First-principles data

We ran r²SCAN on Pd16AgAu [C2/m] and found that its mean bond length at the Au site for 12-fold coordination is 2.792 Å and its mean bond length at the Ag site for 12-fold coordination is 2.789 Å.

We ran r²SCAN on Au₂Pd₇ [C2/m] and found that its mean bond length at the Au site for 12-fold coordination is 2.812 Å.

When AgAu₃Pd₄Pt [Imm2] is calculated with r²SCAN, the mean bond length at the Au site for 12-fold coordination is 2.843 Å.

When Ag₃Au₂In₃NiPd₆ [Cm] is calculated with r²SCAN, the mean bond length at the Au site for 12-fold coordination is 2.863 Å and the mean bond length at the Ni site for 12-fold coordination is 2.839 Å.